Simulation summary

r²SCAN predicts that S on the Al sublattice at the Σ9 (221)[1-10] symmetric tilt GB of CsCl-ordered NiAl (substituting for Al 0.3 Å from the boundary plane, one solute atom per 0.74 nm²) (remark: not checked against measurements) has an energy change on moving the solute from a substitutional site in bulk NiAl to the segregation site of -1.18 eV.